First-principles data

BaZrRh5As2 (001) surface [P4/mmm] / PBE / electron work function 1.45 eV
CaAuSn (110) surface [F-43m] / r2SCAN / electron work function 3.44 eV
NaCl-type ScBi (100) surface / r2SCAN+rVV10 / electron work function 4.18 eV
Ba2NiCu2N2 (010) surface [Cmce], NM calculation / r2SCAN / electron work function 1.96 eV
Ho3Ir3Ga8 (001) surface [Immm] / r2SCAN / electron work function 4.04 eV
LaRh (010) surface [Cmcm] / r2SCAN / electron work function 2.75 eV
ThAl (010) surface [Cmcm] / PBE / electron work function 2.81 eV
Ba2PdAu (210) surface [Fm-3m] / r2SCAN / electron work function 2.08 eV
LaPt3 (221) surface [Pm-3m] / r2SCAN+rVV10 / electron work function 3.95 eV
Ag3Cd2 (0001) surface [P-3m1] / r2SCAN / electron work function 4.23 eV
BaNiS2 (001) surface [P4/nmm], NM calculation / PBE / electron work function 3.97 eV
Ir3Si [I4/mcm], (112) surface / r2SCAN / electron work function 5.10 eV